Calculated properties

B3LYP-D4/C-PCM with no outer waters gives the aqueous [Mn(C2H8N2)(H2O)4]²⁺ ion (octahedral, sextet, ligand bound by 2 amine N; ligand, in any protonation state: ethylenediamine) a bond length from Mn to the ligand's amine N of 2.252 Å, a shortest bond length from Mn to water of 2.233 Å and a longest bond length from Mn to water of 2.253 Å.